{"compound": "Be2Si2P3As", "space_group": "Pm", "system": "ordered, space group P1, 50% unlike pairs", "method": "HSE06 hybrid DFT", "configurational energy (C2 ordering taken as zero) [meV/atom]": 82.28}
{"compound": "BeAs2", "space_group": "C2/c", "system": "-0.8% isotropic strain within the (001) plane", "method": "LAK", "mh* (harmonic average over directions) [m₀]": 0.219}